monoclinic HfO2 (P21/c), vacancy of Hf next to interstitial Li by DFT (r2SCAN) (remark: the host may rearrange around v_Hf–Li_i(+1); the host may rearrange around v_Hf(0)) -> pair binding energy ((V_{Hf}–Li_{i})^{+} formed from V_{Hf}^{0} + Li_{i}^{+}, energy released on pairing) 2.08 eV